First-principles data

PBEsol run on hydroxylated (101) face of α-cristobalite SiO2 with 4.9 OH nm⁻² present as single silanols, band of the torsion of OH bonded to Hf (one mode per cell) at the reacting site before the step Hf-O-H* + Ti(OMe)4 → Hf-O-Ti(OMe)3* + MeOH (earlier: HfCl4 binds at O-H and loses Cl as HCl, then H2O replaces the grafted group's Cl with OH, releasing HCl (three times)), 1.6 nm² cell (remark: not checked against measurements; less sure, as it couples to atoms that were held; rough, from few k-points) finished: infrared intensity (per cell, summed over both in-plane directions) = 9.2 km/mol
r2SCAN+rVV10 run on amorphous InGaZnO4 with a surface OH density of 6.9 nm⁻², band of the bend of OH bonded to Ga and In (mixed with the antisymmetric deformation of SiH3 bonded to O; umbrella of SiH3 bonded to O; the higher in wavenumber of 2 such; one mode per cell) at the reacting site after the step O-H* + SiH3(NiPr2) → O-SiH3* + HNiPr2, 1.2 nm² cell (remark: not checked against measurements; one small patch, and a learned potential made the glass; the product may have lower forms) finished: infrared intensity (per cell, field normal to the surface) = 10 km/mol
r2SCAN+rVV10 run on otherwise H-covered Si(110), band of the bend of SiH bonded to Ge and two Si (2 modes per cell) at the reacting site after the step Br* + H* → HBr(g) (at two bonded surface atoms (Ge-Br and Ge-H)), 1.3 nm² cell (remark: not checked against measurements; the product may have lower forms) finished: infrared intensity (per cell, field normal to the surface) = 1.8 km/mol
PBEsol run on clean (0001) surface of ruthenium, band of the skeletal bend at N bonded to two C and two Ru (mixed with the antisymmetric Ru-N stretch of N bonded to two C and two Ru; the 2nd highest in wavenumber of 3 such; one mode per cell) at the reacting site before the step NMe2* → MeN=CH2* + H* (earlier: NMe2 is adsorbed alone), 1.0 nm² cell (remark: not checked against measurements) finished: infrared intensity (per cell, field normal to the surface) = 0.0 km/mol
rev-vdW-DF2 run on β-Si3N4(0001) with NH2 and NH coverages of 6.0 and 6.0 nm⁻², band of the antisymmetric C-H stretch of CH3 bonded to C (4 modes per cell) at the reacting site before the step N-Hf(NH2)(NEtMe)2* + NH3 → N-Hf(NH2)2(NEtMe)* + HNEtMe (earlier: Hf(NEtMe)4 binds at N-H and loses NEtMe as HNEtMe, then NH3 replaces the grafted group's NEtMe with NH2, releasing HNEtMe), 1.5 nm² cell (remark: not checked against measurements) finished: infrared intensity (per cell, field normal to the surface) = 26 km/mol
r2SCAN+rVV10 run on hydroxylated alpha-Al2O3 (0001) carrying 15.3 × 10¹⁴ bridging OH/cm², band of the scissor of CH2 bonded to C and Ru (one mode per cell) at the reacting site after the step Ru(dmbd)(CO)3 → Ru(dmbd)(CO)2* + CO (dmbd = 2,3-dimethylbutadiene), 1.4 nm² cell (remark: not checked against measurements; the product may have lower forms) finished: infrared intensity (per cell, field normal to the surface) = 2.6 km/mol
PBEsol run on bare Mo(110), band of the up-and-down vibration of H bonded to three Mo (mixed with the in-plane vibration of H bonded to three Mo; one mode per cell) at the reacting site before the step SiH3* → SiH2* + H* (earlier: SiH4 dissociates at its bond to H), 1.1 nm² cell (remark: not checked against measurements) finished: infrared intensity (per cell, field normal to the surface) = 0.1 km/mol
PBEsol run on amorphous HfO2 with a surface OH density of 6.7 nm⁻², band of the bend of OH bonded to two Hf (mixed with the rock of CH3 bonded to Si; the lower in wavenumber of 2 such; 2 modes per cell) at the reacting site after the step O-H* + SiMe3(NMe2) → O-SiMe3* + HNMe2, 1.2 nm² cell (remark: not checked against measurements; one small patch, and a learned potential made the glass; the product may have lower forms; rough, from few k-points) finished: infrared intensity (per cell, summed over both in-plane directions) = 120 km/mol